Simulation summary

r2SCAN meta-GGA predicts that CaNi7Al8 (space group R3m) has a cell volume per atom of 13.8 Å3/atom.
r2SCAN+rVV10 gives Ra4BaO5 (space group I4/m) a theoretical band-gap energy of 2.14 eV.
r2SCAN meta-GGA gives Y4ON3 (space group Pm-3m, cubic) a compression modulus of 170 GPa.
r2SCAN+rVV10 gives the (0001) surface of AlGeSe (space group R-3m) (against: TiO2) an E_vac − E_VBM (semilocal DFT) of 4.56 eV and a χ (semilocal DFT) of 3.48 eV.
r2SCAN meta-GGA gives CrCo6IrAs24 (space group P-1, triclinic) (remark: the magnetic order is undecided) a maximum on-site magnetic moment of 2.59 Bohr magnetons, a magnetic polarization J of 0.00 T, an absolute value of the spin polarization at EF of 0.00 % and a ferromagnetic stabilization energy relative to the lowest competing magnetic order of -3 meV per magnetic atom.
r2SCAN+rVV10 gives MgNi4Th6N11 (001) (space group Immm, orthorhombic) a workfunction of 3.42 eV.
r2SCAN+rVV10 gives CuI (100) (space group Pnma, orthorhombic) an E_surf of 0.27 J m-2.
HSE06, as a correction to r2SCAN+rVV10 predicts that Mg3CdTe4 (110) (space group I-42m, tetragonal) (atoms: as cut, against: water) has an IP (HSE06) of 5.43 eV and an E_vac − EC (HSE06) of 2.42 eV.
r2SCAN meta-GGA predicts that NaGaGeO4 (space group R3, rhombohedral) has a cell volume per atom of 14.1 Å3/atom.
r2SCAN meta-GGA gives LiBi3O8 (space group P21/c) a compression modulus of 108 GPa.
r2SCAN+U gives YNiO3 (space group R-3) a cell volume per atom of 10.5 Å3/atom.
r2SCAN meta-GGA gives Nd7Ni6In2Sn (space group Amm2, orthorhombic) a ρ_calc of 7.75 g cm⁻³, a formation energy ΔEcp relative to the most competing phases of 35 meV/atom and a total density of states (TDOS) at EF of 0.61 per eV per atom.
HSE06+D3 predicts that GeSi3C4 (space group Pmn21, orthorhombic) has a theoretical direct gap Eg^dir of 3.46 eV, a theoretical energy gap including spin-orbit interaction of 3.19 eV, a ρ_calc of 4.08 g cm⁻³ and a formation energy ΔEcp relative to the most competing phases of 83 meV/atom.
r2SCANh gives Hf22TaNbO24N16 (space group Pm) a cell volume per atom of 13.8 Å3/atom.
r2SCANh gives YTa3O9 (space group P21/m, monoclinic) a theoretical direct gap Eg^dir of 4.92 eV, a theoretical energy gap including spin-orbit interaction of 4.71 eV, a ρ_calc of 8.05 g cm⁻³ and a formation energy ΔEcp relative to the most competing phases of 2 meV/atom.
r2SCAN meta-GGA predicts that BaLaAlHfO6 (space group F-43m, cubic) has a cell volume per atom of 12.6 Å3/atom.
r2SCAN+rVV10 gives InSBr (01-18) (space group R3m, rhombohedral) (remark: may be polar) an E_surf of 0.40 J m-2.
r2SCAN+U gives SrCu2O3 (001) (space group Cmmm, orthorhombic) an E_surf of 0.85 J m-2.
r2SCAN meta-GGA predicts that PdSiSe (space group P213, cubic) has a compression modulus of 119 GPa.
r2SCAN meta-GGA predicts that TiFeGe2 (space group Pbam, orthorhombic) has a compression modulus of 134 GPa.
r2SCAN meta-GGA gives AgBiF4 (space group I41/amd) a net spin moment of 0.00 μB/atom.
r2SCAN meta-GGA gives KSc3Zr2S6 (space group R-3m, rhombohedral) a heat of formation of -1.92 eV/atom.
G₀W₀@r2SCAN gives Rb3BO3 (space group P21/c) a one-shot GW band gap of 5.44 eV.
BEEF-vdW, on RPBE's structures predicts that Pt7Te13 (0001) (space group P3, trigonal) (slab: large) has an energy of adsorption Ead of hydrogen at the BEEF-vdW level of 0.03 eV, a ΔE_OOH* (BEEF-vdW) of 3.45 eV and a ΔΔE_ads(H − OOH) from DFT with BEEF-vdW of -3.41 eV.